DFT results

Q: What does DFT (r2SCAN) give for Fe<sub>4</sub>ZnGe (C2/m)?
A: The average QTAIM charge of Fe is 0.09 e, the average QTAIM charge of Zn is 0.02 e and the average QTAIM charge of Ge is -0.36 e.

Task: estimate the DFT (r2SCAN) result for Al<sub>12</sub>Si (Im-3).
Answer: volume 17 Å^3/atom